G0W0@r²SCAN gives monoclinic gold cadmium silicide Au₅CdSi (Cm, #8) a τe at 2 eV (G₀W₀) of 15.1 fs, a G0W0 electron inelastic scattering length at 2 eV of 13.4 nm, a G0W0 electron inelastic scattering length at 5 eV of 2.4 nm, an inelastic lifetime τ of 2 eV holes in the G0W0 approximation of 16.1 fs and a G0W0 hole inelastic mean free path at 2 eV of 11.5 nm.

r²SCAN+rVV10 predicts that rhombohedral MgCN₂ (R-3m, #166) has a calculated density of 2.48 g/cc, a decomposition energy ΔEd (compound minus competing phases) of -324 meV/atom and a cohesive energy Ec of 5.57 eV/atom.

HSE predicts that orthorhombic Ag₃SbSe₂S₂ (Pmn2₁, #31) has a calculated bandgap energy of 0.98 eV.

r²SCAN predicts that the (0001) surface of hexagonal scandium germanide Sc₅Ge₃ (P6₃/mcm, #193) has a surface energy γ of 1.36 J/m2.

r²SCAN predicts that hexagonal intermetallic Li₂MgGa₄ (P6₃/mmc, #194) has a spectral width of the hyperbolic region of 0.00 eV, a chroma √(a*² + b*²) of 5, a L* colour parameter of 85, an a* of -3, a b* color value (+ yellow, − blue) of -4 and a plasma energy (minimum over polarisation directions) of 3.14 eV.

r²SCAN+D4 predicts that trigonal GeSiAs₂ (P3m1, #156) has a calculated density of 4.40 g/cc and a decomposition energy ΔEd (compound minus competing phases) of 34 meV/atom.

r²SCAN gives trigonal CaAs₂O₆ (P-31m, #162) a net magnetic moment μ of 0.00 μ_B/atom.

ensemble Monte Carlo (on r²SCAN's valleys corrected by HSE06) predicts that orthorhombic BeSiS₃ (C222, #21) (bands: hse06, direction: fastest, kelvin: 300, field: 20, length: 50) has an electron vd,max of 1.44 10⁷ cm/s, an electric field to reach 90% of the maximum electron drift velocity of 89 kV/cm, an electron velocity roll-off from the peak field Ep to 2E_p of 13 %, an electron vd (20 kV/cm) of 0.57 10⁷ cm/s, an average electron energy at 20 kV/cm of 0.044 eV and an average electron velocity over the first 50 nm at 20 kV/cm of 0.49 10⁷ cm/s.